DFT results

## YTiSbO₆ in P312, No. 149
HSE06 results
calculated Eg (direct): 4.79 eV

## Sr₃Nb₂O₇ in I4/mmm, No. 139
HSE06 results
net magnetic moment μ: 0.03 μB per atom

## HfZr₅N₅ in C2/m, No. 12, temperature: 1600
PET-MAD results
max(αa, αb, αc) − min(αa, αb, αc) for 300–1600 K (MD, universal ML potential): 0.3 ppm/°C

## Hg₃SeS₂ in Cc, No. 9
r2SCAN results
rigidity modulus: 14 GPa
elastic modulus: 39 GPa

## Ca₁₆SnV₁₅O₄₈ in P-1, No. 2
r2SCAN+U results
remark: the magnetic order is undecided
net magnetic moment μ: 0.19 μB per atom

## Ni2ZnGa in Fm-3m
r2SCAN results
net magnetic moment μ: 0.00 μB per atom

## Ti₂CrRh in P4/mmm, No. 123, (111) facet
r2SCAN results
work function Φ: 3.99 eV

## Y₃Bi₈ScTa₄O₂₈ in P2/m, No. 10
r2SCANh results
calculated Eg^SOC: 2.94 eV
volumetric mass density: 8.35 g/cc
E_hull (compound itself excluded from the hull): 67 meV per atom